First-principles data

Q: What does ωB97M-V/SMD//B3LYP-D4 give for the first transition state for cleavage of the Ga–As bond in the GaAs cluster model Ga(OH)2(H2O)-AsH2 by OH⁻ in aqueous solution (3 further explicit waters, etchant at 1 mol/L, hydrolysis; at this point: Ga-O forms and Ga-As breaks)?
A: The Wiberg bond index of the Ga–As bond to the leaving group is 0.24, the IAO-derived charge of the gallium center is 1.27 e, the leaving As atom charge (IAO) is -0.62 e and the WBI of the forming Ga–O bond is 0.40.